First-principles data

r²SCAN+rVV10 gives one Ar atom in a-WO<sub>3</sub> (saddle point at a single cell's diffusion bottleneck, whose center is 2.71 Å from the closest atom of the guest-free glass, closest contact d(Ar–O) = 2.97 Å) (remark: a learned potential made the glass; its cells are open ones, with large voids; a lower path may be missing; the top is approximate, as no saddle converged) a Bader atomic charge Q(Ar) of 0.00 e, a Δr<sub>max</sub> of the host atoms of 0.30 Å and a strain energy stored in the glass of 0.03 eV.
DFT (r2SCAN) predicts that Ar bound to the Hf vacancy in cubic hafnium nitride (Fm-3m, no. 225) (Ar coordinated by 6 N and 12 Hf) has a partial charge on argon from Bader analysis of -0.18 e and a volume of the Ar atom's Bader basin of 14.6 Å^3.
r²SCAN+rVV10 gives one Ar atom in glassy SiO_x at x = 1.5 (Si<sub>44</sub>O<sub>66</sub> structural model) (at rest in the lowest-energy site of one cell, centered 3.36 Å from the nearest atom of the pristine glass, shortest contact Ar–O 3.38 Å) (remark: the glass is a bond-switching model) a Bader atomic charge Q(Ar) of 0.00 e, a Δr<sub>max</sub> of the host atoms of 0.02 Å and a strain energy stored in the glass of 0.00 eV.
r²SCAN+rVV10 gives one Ar atom in a-Sc<sub>2</sub>O<sub>3</sub> (at one cell's bottleneck, in a ring of 4 Sc and 4 O atoms, centred 1.71 Å from the nearest atom of the undisturbed glass, closest contact Ar to O 2.35 Å, at the transition state) (remark: a learned potential made the glass; bonds of the glass change; a lower path may be missing) a Bader atomic charge Q(Ar) of -0.06 e, a Δr<sub>max</sub> of the host atoms of 0.88 Å and a strain energy stored in the glass of 2.28 eV.
DFT (r2SCAN) gives an additional Ar atom in a-WSi<sub>2</sub> (in one cell, at the most stable site, with nearby atoms Si 2.72, Si 2.78, Si 2.86, Si 2.92, Si 3.05, Si 3.13, Si 3.37, W 3.37, Si 3.40, Si 3.42, Si 3.43, W 3.44, W 3.63, W 3.70, W 3.72, W 3.73, W 4.07, W 4.19 Å away) (remark: a most stable site has a host atom moved to another place, and a lower one may have been missed; a learned potential made the glass) an AIM charge of Ar of -0.13 e, an est. partial vol. of Ar of 11.6 Å^3 and a largest displacement of any host atom (here Si) of 2.58 Å.